Simulation summary

- the reaction SiF2* → SiF* + F* on Mo(110) precovered with 14.3 Si per nm², 1.12 nm² cell: harmonic transition-state theory on r2SCAN+rVV10//rev-vdW-DF2 (remark: the same calculation in rev-vdW-DF2 missed its lab check on clean surfaces' barriers; the saddle has no imaginary mode on a rigid slab) log10 of the forward rate coefficient in s⁻¹ at 200 °C 4.4, log10 of the forward rate coefficient in s⁻¹ at 300 °C 5.8, log10 of the forward rate coefficient in s⁻¹ at 400 °C 6.8, log10 of the reverse rate constant in s⁻¹ at 300 °C, per site at unit coverages 5.6, common logarithm of the reaction probability per molecule striking the surface from the gas at 300 °C 0.0
- bare TiSi$_{2}$(001) in the C54 phase, reaction Ru(tmm)(CO)3 → Ru(tmm)(CO)2* + CO* (Ru(tmm)(CO)3 = tricarbonyl(trimethylenemethane)ruthenium) at a full inhibitor layer of pyridine (bound by pyridine → C5H4N* + H*; 3.8 per nm²), 1.57 nm² cell: rev-vdW-DF2//r2SCAN+rVV10 (remark: not checked against measurements; the slab has a lower form) reaction energy from the separated reactants to the adsorbed products -0.20 eV
- otherwise H-covered Ge(001)-2×1, with one Sn atom as the first atom's partner in its dimer, reaction Cl* + H* → HCl(g) (recombinative desorption) at neighbouring atoms of two dimers in one row (Ge-Cl and Ge-H), 2.56 nm² cell: r2SCAN+rVV10 (remark: not checked against measurements) ΔE$_{rxn}$ (separated products) 2.29 eV
- AsH3 adsorbed on chlorinated monoclinic HfO2(-111), with 2.3 terminal Cl and 6.9 bridging Cl per nm², coverage 0.76 per nm², intact: HSE06-D3//r2SCAN+rVV10 (remark: not checked against measurements) electronic adsorption energy ΔE$_{ads}$, exothermic negative -0.34 eV
- cyclo[CH(SiI$_{3}$)CHCHCHCH]* → Cp* + SiI$_{3}$* on Ni-terminated δ-Ni$_{2}$Si(100) (* = adsorbed, axes b < a < c): optB88-vdW//rev-vdW-DF2 (remark: the same calculation in rev-vdW-DF2 missed its lab check) forward activation barrier from the adsorbed reactant 0.58 eV, apparent activation barrier, referenced to the gas-phase reactant -2.05 eV
- reaction Ru(chd)(CO)3* → Ru(chd)(CO)2* + CO* on Ru(0001) precovered with 7.5 NH per nm², 1.59 nm² cell, chd: 1,3-cyclohexadiene: harmonic transition-state theory on r2SCAN+rVV10//rev-vdW-DF2 (remark: the same calculation in rev-vdW-DF2 missed its lab check on clean surfaces' barriers; may be too fast, as any rise to the separated fragments isn't counted) log10 of the forward rate coefficient in s⁻¹ at 200 °C 12.9, log10 of the forward rate coefficient in s⁻¹ at 300 °C 12.9, log10 of the forward rate coefficient in s⁻¹ at 400 °C 12.8, log10 of the reactive sticking coefficient at 300 °C, neglecting site blocking by the layer 0.0
- amorphous GaZnO_x (Ga/Zn = 2/1), O atom (bonded to 3 Ga; 3.99 Å from the defect) at interstitial H (charge -1; as H on metal; nearest metals Ga at 1.6 Å, Ga at 2.1 Å, Ga at 2.9 Å, Zn at 3.1 Å and Zn at 3.2 Å): LAK on r2SCAN geometries (remark: such values missed their lab check; a learned potential made the glass; usually not the lowest form at this charge; includes a lasting rearrangement of the glass) ¹⁷O quadrupolar coupling constant C_Q 4.69 MHz
- the reaction SiCl2I2* → SiCl2I* + I* on Si-terminated IrSi(011) (axes b < a < c): rev-vdW-DF2 (remark: DFT didn't follow the whole path) d(Si–I) at the transition state for the bond being cleaved 2.70 Å, magnitude of the TS imaginary frequency with the slab atoms held fixed 34 cm⁻¹, q$_{ads}$(TS), net Bader charge -0.12 e, zero-point energy correction to the forward activation energy -0.02 eV
- acetylacetone (enol) adsorbed on bare θ-TaN(0001), ending in Ta, coverage 1.12 per nm², intact: vdW-DF2 (remark: the same calculation in r2SCAN+rVV10 missed its lab check; the surface is metastable, as it has a lower form) electronic adsorption energy ΔE$_{ads}$, exothermic negative -2.64 eV
- amorphous In-Zn oxide (In:Zn = 5:1), O atom (bonded to 3 In and 1 Zn; to 4 In and 1 Zn without the defect; 3.24 Å from the defect) at an O vacancy holding one H (charge +1; as H on metal; the missing O was bonded to 4 In; nearest metals In at 2.0 Å, In at 2.2 Å, In at 2.8 Å, In at 3.0 Å and In at 3.6 Å): LAK on r2SCAN geometries (remark: such values missed their lab check; a learned potential made the glass) ¹⁷O quadrupolar coupling constant C_Q 1.10 MHz
- zincblende Si$_{0.5}$Ge$_{0.5}$, Si self-interstitial, an ordered alloy, in its lowest form at each charge: DFT-r2SCAN (remark: not checked against measurements) (0/2+) charge transition level above the VBM 0.22 eV, pressure coefficient of ε(+2/0) − E$_{V}$ -4 meV/GPa, d(E$_{C}$ − E$_{T}$)/dp, +2/0 level -14 meV/GPa
- amorphous Si$_{3}$N$_{4}$ with 4.3 NH$_{2}$ and 4.3 NH per 100 Å² of surface, reaction benzaldehyde → C7H6O* (in which the surface's Si-N bond parts), 1.16 nm² cell: rev-vdW-DF2//r2SCAN+rVV10 (remark: not checked against measurements; its edge-sharing tetrahedra may be unusually reactive; one patch of a glass that a learned potential made; the slab has a lower form) ΔE, separated reactants → adsorbed products, annealed surface -1.25 eV
- aqueous Ge-O scission with HF$_{2}$⁻ as the etching species (Ge(OH)$_{2}$F-OGe(OH)$_{3}$ cluster for GeO$_{2}$), 3 further explicit waters, etchant at 1 mol/L, associative path: r2SCAN-D4/SMD//B3LYP-D4 (remark: this method missed its lab check; the change with temperature is unreliable) log₁₀(k$_{TST}$/s⁻¹) per bond (80 °C, [etchant] = 1 M) 8.5
- RP Sr$_{2}$TiO$_{4}$, (001) film at -0.5% biaxial strain, space group I4/mmm: DFT (LDA) (remark: not checked against measurements) energy cost of straining the stress-free cell 4.4 meV per formula unit, average in-plane stress (tensile positive) -1.6 GPa
- rhombohedral lead zirconate titanate 50/50 [R3m], Cu atom occupying a Ti lattice site: DFT-HSE06 (remark: this charge state isn't settled) Cu–O nearest-neighbour bond length for charge +1 1.92 Å, copper displacement from the lattice site in the +1 charge state 0.33 Å, Cu–O nearest-neighbour bond length for charge -1 1.98 Å, copper displacement from the lattice site in the -1 charge state 0.11 Å, Cu–O nearest-neighbour bond length for charge -2 1.99 Å, copper displacement from the lattice site in the -2 charge state 0.07 Å
- fluorine incorporated in place of oxygen in an amorphous In-Zn-O network (In-to-Zn ratio of 1 to 5), at an O site originally bonded to Zn at 1.95 Å, Zn at 1.96 Å, Zn at 1.96 Å, Zn at 2.01 Å, Fermi level at the conduction band minimum, against ½F2 and ½O2: DFT-r2SCAN (remark: a learned potential made the glass; not checked against measurements; one site in one model) formation energy in charge state +1 -1.06 eV
- orthorhombic Pca2_1 Hf$_{0.5}$Zr$_{0.5}$O$_{2}$:Y (6.25% of cation sites) with compensating vacancies on 1.56% and additional uncompensated vacancies on 1.56% of the O sites, stress-free, one quasi-random Hf15Zr15Y2O62 cell, uniform polarization reversal with oxygen crossing the cation planes, through Pbcm: DFT-r2SCAN (remark: the same calculation in r2SCAN+rVV10 missed its lab check; real films switch at far lower fields) forward intrinsic coercive field (maximum-slope estimate from the switching path) 17.1 MV/cm, theoretical intrinsic coercivity from the steepest slope of the polarization-reversal path, backward 16.5 MV/cm
- Rh(110) surface vacancy (fcc), in a larger cell of 160 sites, ideal cut: DFT-PBEsol (remark: the same calculation in r2SCAN missed its lab check on pure metals' adatoms) barrier height for migration along the [$\bar{1}$10] direction 1.26 eV, hopping barrier across [$\bar{1}$10] 1.63 eV
- HCl adsorbate on TaSi$_{2}$(10$\bar{1}$2), Si-terminated: detailed balance with unit sticking on rev-vdW-DF2 (remark: this method missed its lab check on binding energies) log10(k$_{d}$/s⁻¹) for desorption at 200 °C 11.7, log10(k$_{d}$/s⁻¹) for desorption at 300 °C 12.0, log10(k$_{d}$/s⁻¹) for desorption at 400 °C 12.2
- GaEt3 adsorbed on α-cristobalite SiO2(101) with 4.9 Si-CH3 per nm², coverage 0.61 per nm², intact: r2SCAN+rVV10 net QTAIM charge of the adsorbate -0.01 e, adsorbate-induced shift of the vacuum level 0.09 eV
- gaseous HOCO, name: hydroxyformyl radical: CCSD(T)//ωB97X-D3(BJ) adiabatic ionization potential 8.00 eV, adiabatic electron affinity (AEA) 1.51 eV
- Ge(001)-(2×1) with no spectator adsorbates around the reaction site, reaction H* + H* → H2(g) (recombinative desorption) at neighbouring atoms of two dimers in one row (Ge-H and Ge-H), 2.56 nm² cell: RPBE//r2SCAN+rVV10 (remark: not checked against measurements) ΔE$_{rxn}$ (separated products) 0.47 eV, ΔE$_{rxn}$ (adsorbed products, before desorption) 0.49 eV, energy cost of desorbing the gaseous product from the surface -0.02 eV
- WC [P-6m2], free-standing 0.71 nm thick (0001) film, 5 atomic layers, both faces W-terminated, 300 K, current along [11-20]: RPBE on rescaled r2SCAN geometries (remark: not checked against measurements) ballistic-limit G/W 5.22 G₀/nm, Sharvin conductance per unit cross section G$_{Sh}$/A 0.566 ×10¹⁵ S/m², ballistic conductance per area normalized to the bulk value 2.06, σ/σ$_{bulk}$ (same constant τ) 1.92
- gas-phase dissociative ionization e⁻ + Hf(NEt2)4 → Hf(NEt2)3 + NEt2⁺ (rearranged) + 2 e⁻: r2SCAN-D4//ωB97X-D3(BJ) (remark: not checked against measurements) thermochemical onset at 0 K 9.04 eV